{"formula": "α-cristobalite SiO2(101) surface with 4.9 single silanol groups per nm²", "case": "band of the Si-O stretch of OH bonded to Si (2 modes per cell) at the reacting site before the step Hf-O-H* + InMe3 → Hf-O-InMe2* + CH4 (earlier: HfCl4 binds at O-H and loses Cl as HCl, then H2O replaces the grafted group's Cl with OH, releasing HCl (three times)), cell covering 1.6 square nanometres", "xc": "rev-vdW-DF2", "remark": "such values missed their lab check in r2SCAN+rVV10", "harmonic wavenumber (intensity-weighted mean) [cm-1]": 919}
{"formula": "HfO2", "sg": "Pca21", "case": "Si on Hf's site next to Si on Hf's site, charge -2, C1 symmetry, local vibrational mode: the 3rd highest of 7", "xc": "r²SCAN", "remark": "its lab check passed, but had no case like this", "harmonic wavenumber [cm-1]": 885, "harmonic wavenumber (³⁰Si in place of ²⁸Si at both of the defect's Si) [cm-1]": 879}
{"formula": "bare Mo(110) surface", "case": "band of the C-H stretch of CH3 bonded to C (the higher in wavenumber of 2 such; one mode per cell) at the reacting site after the step ZnEt2 → ZnEt* + Et*, cell covering 1.1 square nanometres", "xc": "GGA-PBEsol", "remark": "such values missed their lab check in r2SCAN+rVV10; the product may have lower forms", "harmonic wavenumber [cm-1]": 2976}
{"formula": "GaAs(110) fully covered with Ga–OH and As–H groups (one adsorbate per top-layer Ga or As)", "case": "band of the symmetric Mo-O stretch of O bonded to Mo (one mode per cell) at the reacting site after the step O-H* + MoO2Cl2 → O-MoO2Cl* + HCl, cell covering 1.4 square nanometres", "xc": "rev-vdW-DF2", "remark": "the product may have lower forms", "harmonic wavenumber [cm-1]": 956}
{"formula": "bare Ir(111)", "case": "band of the Mo-O stretch of O bonded to Ir and Mo (one mode per cell) at the reacting site after the step MoO2Cl2 → MoOCl2* + O*, 1.0 nm² cell", "xc": "r²SCAN+rVV10", "remark": "such values missed their lab check in r2SCAN+rVV10; the product may have lower forms", "harmonic wavenumber [cm-1]": 834}
{"formula": "H-terminated Si0.5Ge0.5(100)-(2×1) (one H per dimer atom)", "case": "band of the antisymmetric deformation of CH3 bonded to N (the lower in wavenumber of 2 such; 2 modes per cell) at the reacting site after the step Si-H* + Hf(NEtMe)4 → Si-Hf(NEtMe)3* + HNEtMe, cell covering 1.2 square nanometres", "xc": "r²SCAN+rVV10", "remark": "one random arrangement of the alloy; the product may have lower forms", "harmonic wavenumber (intensity-weighted mean) [cm-1]": 1432, "harmonic wavenumber with D in place of H [cm-1]": 1027}
{"formula": "hexagonal lanthana", "sg": "#164", "case": "(Al_La–Zr_La) defect complex, charge +1, C1 but nearly Cs symmetry, local vibrational mode: the 3rd highest of 4 found about its light atoms", "xc": "r²SCAN", "remark": "its lab check passed, but had no case like this", "harmonic wavenumber [cm-1]": 651, "harmonic wavenumber (¹⁸O in place of ¹⁶O at an O 1.81 Å from the defect's Al) [cm-1]": 643}
{"formula": "adsorbate-free Si(001)-(2x1)", "case": "band of the wag of SnH2 bonded to Ge (one mode per cell) at the reacting site after the step SnH4(g) → SnH3* + H* (at neighbouring atoms of two dimers in one row (bare Si and bare Ge)), cell covering 2.4 square nanometres", "xc": "GGA-PBEsol", "remark": "the product may have lower forms", "harmonic wavenumber [cm-1]": 424}
{"formula": "β-Si3N4(0001) (NH2: 6.0 nm⁻², NH: 6.0 nm⁻²)", "case": "band of the C-H stretch of CH3 bonded to N (mixed with the antisymmetric C-H stretch of CH3 bonded to N; the higher in wavenumber of 2 such; 2 modes per cell) at the reacting site before the step N-Hf(NH2)(NMe2)2* + NH3 → N-Hf(NH2)2(NMe2)* + HNMe2 (earlier: Hf(NMe2)4 binds at N-H and loses NMe2 as HNMe2, then NH3 replaces the grafted group's NMe2 with NH2, releasing HNMe2), cell covering 1.5 square nanometres", "xc": "r²SCAN+rVV10", "remark": "such values missed their lab check in r2SCAN+rVV10", "harmonic wavenumber (intensity-weighted mean) [cm-1]": 3071, "anharmonic wavenumber (Morse estimate) [cm-1]": 2937, "harmonic wavenumber with D in place of H [cm-1]": 2269}
{"formula": "BN (boron nitride)", "sg": "#216", "case": "(C_N–H_i) defect complex, charge 0, Cs symmetry, local vibrational mode: the 2nd highest of 2, a bend or wag of H across its bond to C", "xc": "HSE06 at r²SCAN's lattice", "harmonic wavenumber [cm-1]": 1794}
{"formula": "diamond-cubic Ge", "sg": "Fd-3m", "case": "Al on Ge's site next to C on Ge's site, at the measured lattice, charge -1, C3v symmetry, local vibrational mode: the highest of 4, mainly a stretch of Al-C", "xc": "RPBE", "harmonic wavenumber (64-site cell, one k-point) [cm-1]": 603}
{"formula": "α-Al2O3(0001) surface without adsorbates", "case": "band of the rock of CH3 bonded to N (the 4th highest in wavenumber of 4 such; 5 modes per cell) at the reacting site after the step SiMe2(NMe2)2 → SiMe2(NMe2)* + NMe2*, cell covering 1.4 square nanometres", "xc": "rev-vdW-DF2", "remark": "such values missed their lab check in r2SCAN+rVV10; other bonds also changed, which the equation doesn't show; the product may have lower forms", "harmonic wavenumber (intensity-weighted mean) [cm-1]": 1092}
{"formula": "4H-SiC", "sg": "P63mc", "case": "C on Si's site next to vanadium (V, which isn't a vacancy) on Si's site, 4H polytype, charge +1, Cs symmetry, local vibrational mode: the highest of 6 found about its light atoms, mostly of atoms other than the defect's C, in a phonon gap", "xc": "HSE06 at r²SCAN's lattice", "remark": "its lab check passed, but had no case like this; the defect has a further local mode, which wasn't calculated", "harmonic wavenumber [cm-1]": 714}
{"formula": "bare Cu(111) surface", "case": "band of the bend of CH bonded to two C and Ru (the 5th highest in wavenumber of 6 such; 2 modes per cell) at the reacting site after the step RuCp2 → Ru(C5H5)* + C5H5*, cell covering 0.9 square nanometres", "xc": "GGA-PBEsol", "remark": "such values missed their lab check in r2SCAN+rVV10; the product may have lower forms", "harmonic wavenumber (intensity-weighted mean) [cm-1]": 853}
{"formula": "amorphous InGaZnO4 with a surface OH density of 6.9 nm⁻²", "case": "band of the bend of OH bonded to In and Zr (the lower in wavenumber of 2 such; one mode per cell) at the reacting site before the step O-ZrCl3* + H2O → O-ZrCl2(OH)* + HCl (earlier: ZrCl4 binds at O-H and loses Cl as HCl), cell covering 1.2 square nanometres", "xc": "rev-vdW-DF2", "remark": "such values missed their lab check in r2SCAN+rVV10; one small patch, and a learned potential made the glass; other bonds also changed, which the equation doesn't show", "harmonic wavenumber [cm-1]": 985}
{"formula": "bare Rh(111) surface", "case": "band of the antisymmetric C-H stretch of CH2 bonded to C and Zn (mixed with the antisymmetric C-H stretch of CH3 bonded to C; one mode per cell) at the reacting site after the step ZnEt2 → ZnEt* + Et*, cell covering 1.0 square nanometres", "xc": "rev-vdW-DF2", "remark": "such values missed their lab check in r2SCAN+rVV10; the product may have lower forms", "harmonic wavenumber [cm-1]": 2999}
{"formula": "bare Ru(0001)", "case": "band of the symmetric Ru-C stretch of CH3 bonded to three Ru (one mode per cell) at the reacting site after the step SiMe3* → SiMe2* + Me* (earlier: SiMe3(NMe2) dissociates at its bond to NMe2), 1.0 nm² cell", "xc": "GGA-PBEsol", "remark": "such values missed their lab check in r2SCAN+rVV10; the product may have lower forms", "harmonic wavenumber [cm-1]": 421}
{"formula": "2H-tungsten diselenide", "case": "N_Se, 2H polytype, at the measured lattice, charge 0, C3v symmetry, local vibrational mode: the 2nd highest of 3, 2-fold degenerate", "xc": "r²SCAN", "harmonic wavenumber [cm-1]": 579, "harmonic wavenumber (from the fewer displacements used to compare functionals) [cm-1]": 582, "harmonic wavenumber (¹⁵N in place of ¹⁴N at the defect's N) [cm-1]": 560}
{"formula": "rhombohedral perovskite LAO", "case": "(F_O–H_i) defect complex, charge 0, C1 symmetry, local vibrational mode: the highest of 3", "xc": "r²SCAN", "harmonic wavenumber [cm-1]": 1460, "harmonic wavenumber (80-site cell, one k-point) [cm-1]": 1499, "harmonic wavenumber (D in place of the defect's H) [cm-1]": 1045}